Calculated properties

Formula  System  Theory  Remark  Result
reaction Rh(acac)(CO)2* + H* → Rh(CO)2* + Hacac* on Rh(100)  Hacac: acetylacetone (enol), acac: acetylacetonate  harmonic transition-state theory on optB88-vdW//rev-vdW-DF2  the same calculation in rev-vdW-DF2 missed its lab check on barriers; DFT didn't follow the whole path  log10 of the forward rate constant in s⁻¹ (200 °C, per site at unit coverages) -1.9; log10 of the forward rate constant in s⁻¹ (300 °C, per site at unit coverages) 0.9; log10 of the forward rate constant in s⁻¹ (400 °C, per site at unit coverages) 2.8; log10 of the backward rate constant in s⁻¹ (300 °C, per site at unit coverages) 2.9
reaction Mo(N(CH3)2)4* → Mo(N(CH3)2)3* + N(CH3)2* on Mo(110) precovered with 5.7 CH3 per nm²  in-plane cell area 1.75 nm²  harmonic transition-state theory on RPBE//rev-vdW-DF2  may be too fast, as any rise to the separated fragments isn't counted; the reactant is unbound in this method, so this means little  log10 of the forward rate constant in s⁻¹ (200 °C) 5.5; log10 of the forward rate constant in s⁻¹ (300 °C) 6.7; log10 of the forward rate constant in s⁻¹ (400 °C) 7.6
the reaction Sc(N(CH3)2)3* → Sc(N(CH3)2)2* + N(CH3)2* on Al/Sc-terminated Al3Sc(111) precovered with 10.3 H per nm²  2.03 nm² cell  harmonic transition-state theory on rev-vdW-DF2  this method missed its lab check on clean surfaces' barriers; the surface itself rearranges; may be too fast, as any rise to the separated fragments isn't counted  log10 of the forward rate constant in s⁻¹ (200 °C) 2.0; log10 of the forward rate constant in s⁻¹ (300 °C) 3.8; log10 of the forward rate constant in s⁻¹ (400 °C) 5.1
elementary step Ir(cyclo[CCH2CH2CHCHCH2CH2CH])(MeCp)(ads) → Ir(MeCp)(ads) + cyclo[CCH2CH2CHCHCH2CH2CH](ads) on Ir(100)  -  harmonic transition-state theory on optB88-vdW//rev-vdW-DF2  the same calculation in rev-vdW-DF2 missed its lab check on barriers; an adsorbate's ring lies on the surface, and has nearly left its metal; a much lower path may exist; no saddle, and the path may rise further  log10 of the forward rate constant in s⁻¹ (200 °C) 3.4; log10 of the forward rate constant in s⁻¹ (300 °C) 5.2; log10 of the forward rate constant in s⁻¹ (400 °C) 6.5
reaction Ru(PhEt)(chd)* → Ru(chd)* + PhEt* on Ru(0001) precovered with 3.8 NH per nm²  1.59 nm² cell, PhEt: ethylbenzene, chd: 1,3-cyclohexadiene  harmonic transition-state theory on RPBE//rev-vdW-DF2  may be too fast, as any rise to the separated fragments isn't counted; the reactant is unbound in this method, so this means little  log10 of the forward rate constant in s⁻¹ (200 °C) -0.3; log10 of the forward rate constant in s⁻¹ (300 °C) 2.0; log10 of the forward rate constant in s⁻¹ (400 °C) 3.6
reaction NiCp(NO)* → Ni(Cp)* + NO* on Ni/Si-terminated NiSi(111) precovered with 4.3 I per nm²  in-plane cell area 1.16 nm²  harmonic transition-state theory on RPBE//rev-vdW-DF2  the layer rearranges into a higher form than its reference, and a lower one may exist; a lower path, on which other bonds change too, may exist; may be too fast, as any rise to the separated fragments isn't counted  log10 of the forward rate constant in s⁻¹ (200 °C) 6.5; log10 of the forward rate constant in s⁻¹ (300 °C) 7.5; log10 of the forward rate constant in s⁻¹ (400 °C) 8.3; log10 of the reaction probability per collision from the gas (300 °C, if the layer doesn't block it) -11.0
surface reaction CH2CCHN* → CH2CCN* + H* over θ-CuAl2(101) (Al/Cu termination)  -  harmonic transition-state theory on r²SCAN+rVV10//rev-vdW-DF2  the same calculation in rev-vdW-DF2 missed its lab check on barriers; the surface itself rearranges  log10 of the forward rate constant in s⁻¹ (200 °C) -0.6; log10 of the forward rate constant in s⁻¹ (300 °C) 1.8; log10 of the forward rate constant in s⁻¹ (400 °C) 3.6; log10 of the backward rate constant in s⁻¹ (300 °C, per site at unit coverages) 5.6
the reaction Ti(CH3)2Cp2* → Ti(cyclo[CCHCHCHCH])(CH3)2(Cp)* + H* on Si/Ti-terminated C54-TiSi2(131) (axes a < b < c)  -  harmonic transition-state theory on RPBE//rev-vdW-DF2  -  log10 of the forward rate constant in s⁻¹ (200 °C) 2.8; log10 of the forward rate constant in s⁻¹ (300 °C) 4.5; log10 of the forward rate constant in s⁻¹ (400 °C) 5.8; log10 of the reaction probability per collision from the gas (300 °C) -9.9
elementary step AlH2F* + * → AlH2* + F* on Ni2Al3(10-11) with Al termination  -  harmonic transition-state theory on RPBE//rev-vdW-DF2  -  log10 of the forward rate constant in s⁻¹ (200 °C) 9.1; log10 of the forward rate constant in s⁻¹ (300 °C) 9.8; log10 of the forward rate constant in s⁻¹ (400 °C) 10.2; log10 of the backward rate constant in s⁻¹ (300 °C, per site at unit coverages) 10.5; log10 of the reaction probability per collision from the gas (300 °C) 0.0